First-principles data

## monoclinic hafnia, N_O–N_O pair, 3-fold Hf-coordinated O site (mean distance 2.08 Å) and 3-fold Hf-coordinated O site (mean distance 2.08 Å), total magnetic moment 1 μB for q = +3 and 2 μB for q = +2, metastable configuration for q = +3
DD-r2SCAN results
remark: it has rearranged away from the named sites; the spin is unsure
mass-weighted displacement ΔQ between charge states +3 and +2: 2.78 amu^½ Å
largest atom displacement on changing charge state, +3/+2: 0.15 Å